In3S4 (space group I41/amd), Cd substituting for In (6-fold site), 1 in 12 | r²SCAN | substitution energy: -0.76 eV
tetragonal YC2 (space group I4/mmm), Cl substituting for C, 1 in 16 | WC (remark: doubtful: it includes the strain energy of another functional's geometry) | substitution energy: 1.28 eV
AlGaIn4Sb6 (space group Pmm2), substitutional lead on the indium site (site 2 of 4), 1/8 substitution | PBEsol | substitution energy: 0.24 eV
InSb (space group P3m1), Sn substituting for Sb, 1 in 18 | LDA (remark: doubtful: it includes the strain energy of another functional's geometry) | substitution energy: 0.61 eV
RhNb3 (space group Pm-3n), substitutional molybdenum on the niobium site, 1/24 substitution | PET-MAD-S 1.6 (machine-learned potential) | substitution energy: 0.23 eV
ZnPd3La2Ge4 (space group C222), substitutional copper on the germanium site (site 2 of 3), 1/12 substitution | HSE06 (remark: doubtful: it includes the strain energy of another functional's geometry) | substitution energy: 0.75 eV
Rh5Sc2B2Ge (space group P4/mbm), substitutional zirconium on the scandium site, 1/8 substitution | r2SCAN+SOC (remark: doubtful: it includes the strain energy of another functional's geometry) | substitution energy: 0.44 eV
AlCuCo (space group F-43m), substitutional lithium on the copper site, 1/16 substitution | PBEsol (remark: doubtful: the cells may be in different spin or electronic states, so their differences needn't come from the stated change) | substitution energy: 0.81 eV
InGa4AlSb6 (space group Pm), Ge substituting for Al, 1 in 4 | PET-OMat-S (machine-learned potential) | substitution energy: 0.75 eV
osmium disilicide (space group Cmce), substitutional rhodium on the osmium site (site 2 of 2), 1/8 substitution | rVV10 (remark: doubtful: it includes the strain energy of another functional's geometry) | substitution energy: 0.47 eV
rhombohedral BaTiO3 (space group R3m), Pb substituting for Ti, 1 in 7 | PBEsol | substitution energy: 7.47 eV
D022 tantalum trialuminide, substitutional bismuth on the aluminum site (site 1 of 2), 1/27 substitution | LDA (remark: doubtful: it includes the strain energy of another functional's geometry) | substitution energy: 3.30 eV